{"formula": "gaseous ZrMeCl", "case": "name: chloro(methyl)zirconium", "xc": "PBE0-D3(BJ)//ωB97X-D3(BJ)", "remark": "the singlet is spin-contaminated, so the true gap may differ much; a ground state's spin is unsure", "electronic energy of the singlet relative to the triplet [eV]": 0.13}